The reaction AsH3(g) → AsH2* + H* (dissociative adsorption) at the two atoms of one dimer (bare As and bare As) on β phase of the c(4×4) reconstruction of clean AlAs(001) (dimer in the middle of its block, 1.28 nm² surface cell) was studied in r²SCAN+rVV10, where its dTS(As-As) for the new bond equals 2.93 Å, its saddle-point distance R(H···As) of the bond formed in the reaction equals 1.55 Å, its saddle-point distance R(As···H) of the bond broken in the reaction equals 2.35 Å and its imaginary wavenumber of the transition state (lower limit) equals 529 cm⁻¹.